NbLaBa₂O₆ (C2/m, #12), F atom occupying an O lattice site (4-fold site), 8.33% F by PBE (remark: doubtful) → net spin moment of the cell 0.352 μB, largest spin moment on one atom 0.140 μB
4H-barium ruthenium trioxide (P6₃/mmc, #194), neutral Ba vacancy (site 2 of 2), 40-atom cell by PBEsol → mean outward shift of the defect site's first shell of neighbours 0.025 Å, largest shift of a host atom 0.138 Å
MoW₂Ta₂ (Cm, #8) by r2SCAN → energy of formation -0.09 eV/atom
Co₂CaP₂ (I4/mmm, #139), neutral Ca vacancy, 25-atom cell, from the pure elements by SevenNet-l3i5 (machine-learned potential) → defect formation energy 2.71 eV
SnGeSi4N8 (Pm) by PBE → lattice constant a 7.885 Å, lattice constant b 3.037 Å, lattice constant c 7.964 Å
nickeline (nickel monoarsenide) (P6₃/mmc, #194), (10-10)-oriented surface, 15.6 Å film by PBEsol → surface energy 1.03 J/m2
ordered In₀.₅Al₀.₅N (P3m1, #156), neutral Al vacancy, 36-atom cell by LDA (remark: doubtful: the moment doesn't fit the electron count, so bands are partly filled on this k-mesh) → net spin moment of the cell 2.875 μB, largest spin moment on one atom 0.552 μB
ilmenite-type MnNiO3 (R-3), neutral Mn vacancy, 40-atom cell by PBE → net spin moment of the cell 7 μB, largest spin moment on one atom 2.246 μB
ordered Cd₀.₅Zn₀.₅C₂N₂S₂ (I-4, #82) by HSE06@PBE → calculated widest gap near the Fermi level 4.766 eV, calculated gap between filled and empty levels 4.766 eV
diiron arsenide (Fe₂As) (P4/nmm, #129), Zn atom occupying a Fe lattice site (12-fold site), 1 in 16 by PBEsol → density of states within about 0.4 eV of the Fermi level 1.021 states/eV per atom, spin polarisation near the Fermi level -46.60 %, net spin moment of the cell 22.19 μB, largest spin moment on one atom 1.973 μB
W2S3Te (Pmn21), sheet, 1 layer by PBE+D3(BJ) (remark: doubtful) → electron affinity 4.16 eV
LaYSc2O6 (Cm) by LDA (remark: doubtful: it includes the strain energy of another functional's geometry) → energy of formation -3.78 eV/atom